Simulation summary

Ni7Si16 (No. 225), spin polarization neglected / r2SCAN / average volume per atom: 13 Å³/atom